Calculated properties

Q: What does DFT (LDA) give for ZrSn3Te8 (space group R-3m)?
A: The density of states within about 0.4 eV of the Fermi level is 0.649 states/eV per atom.

Q: What does HISS+SOC give for ordered CaCdSi0.5Ge0.5 (space group Imma) (remark: doubtful)?
A: The density of states within about 0.4 eV of the Fermi level is 0.114 states/eV per atom.

Task: estimate the rVV10 result for Hf2ZrS2Te3Se (space group Cm).
Answer: density of states within about 0.4 eV of the Fermi level 0.223 states/eV per atom and energy of mixing from Hf2ZrS2Se4 and Hf2ZrS2Te4 in the C2/m structure -0.398 meV/atom

Task: estimate the DFT-PBEsol result for ordered Mo0.5W0.5Fe4 (space group Cmmm) (remark: doubtful: it relaxed to a cell whose proportions differ from the given one's by over 8%).
Answer: density of states within about 0.4 eV of the Fermi level 0.825 states/eV per atom, spin polarisation near the Fermi level 15.76 %, shear modulus (Hill average) 85.44 GPa, Young's modulus (Hill average) 228.5 GPa, highest zone-centre vibration of the computed cell 304.8 cm⁻¹ and largest spin moment on one atom 2.456 μB